Simulation summary

rubidium iodate [#31]; r2SCAN meta-GGA; energy separation between the two highest valence bands 0.71 eV
NaInAs2O7 [#15]; r²SCAN shifted to the HSE06 gap; n∞ 1.72; high-frequency dielectric constant 2.97; optical constant n at 589 nm 1.75; long-wavelength Δn 0.023; Δn at 589 nm 0.023; Abbe value 45
La2ScHfAs4 [P2/m]; r2SCAN meta-GGA; number of 5d electrons per lanthanum atom in filled states 2.1; number of 4f electrons per lanthanum atom in filled states 0.2; centroid of the occupied La 4f PDOS (EF = 0) -2.07 eV; number of 3d electrons per scandium atom in filled states 1.7; centroid of the occupied Sc 3d PDOS (EF = 0) -2.57 eV; number of 5d electrons per hafnium atom in filled states 2.8
C8H14Cu2N6O5 [C2/c]; r²SCAN+rVV10 shifted to the HSE06 gap; b-axis refractive index at 589 nm 1.56; refractive index at 589 nm normal to the ab plane 1.69; na(589 nm) 2.01
Y2CoNiAl4 [Amm2]; r2SCAN meta-GGA; number of 4d electrons per yttrium atom in filled states 2.1; centroid of the occupied Y 4d PDOS (EF = 0) -2.12 eV; number of 3d electrons per cobalt atom in filled states 8.0; centroid of the occupied Co 3d PDOS (EF = 0) -1.40 eV; number of 3d electrons per nickel atom in filled states 8.9; centroid of the occupied Ni 3d PDOS (EF = 0) -2.12 eV
La2FePd3As4 [#115]; r2SCAN meta-GGA; fractional change in magnetic moment per fractional change in volume 0.74; bulk modulus of elasticity 109 GPa
Mg3(OH)2F4 [#58]; r2SCAN meta-GGA; effective mass of electrons 0.51 m_e
PaPo2 [#71]; r²SCAN+rVV10; E_form -0.69 eV/atom